Compound; Symmetry; System; Functional; Remark; Result
CsPbBr3; P4/mbm; +1.2% biaxial strain in the (001) plane; HSE06; -; electron effective mass 0.24 m₀
InBi; P4/nmm; +3% biaxial strain in the (100) plane; r2SCAN; without LO-TO splitting; highest Γ-point phonon frequency 134 1/cm
cubic F6FeNb; Fm-3m, cubic; AFM stacking of FM (001) layers; vdW-DF2; -; computed VBM–CBM gap 0.00 eV
monoclinic Cl4FrK2Rb; P2/m, monoclinic; -; r2SCAN; -; "strong-absorption edge at α = 10 × 10⁴ cm⁻¹ 6.327 eV; power reflection coefficient at 589 nm 5.371 %; refractive index at 589 nm 1.603; k at 589 nm 0.000; refractive index at 193 nm 1.954; k at 193 nm 0.179"
Ga4Se3S; P63mc; -2.4% uniaxial strain along [1-100]; rev-vdW-DF2; -; "direction-averaged hole mass mh (harmonic mean) 0.268 m₀; E_strained − E_unstrained 4.059 meV per atom; σ (uniaxial, tension positive) -2.171 GPa"
CrAlF6; Fm-3m; on the lattice of MoAlF6; SCAN; -; largest atomic spin magnetic moment 2.846 μB
monoclinic CrIr2Mo; P2/m, monoclinic; at the lattice parameters of CrFeIr2; optB88-vdW; -; DOS within ~0.2 eV of EF 0.702 states/eV per atom
tetragonal ordered Cs0.5Rb0.5MgSb0.75As0.25; I4mm, tetragonal; -; HSE06; -; mean atomic volume 34.4 Å^3/atom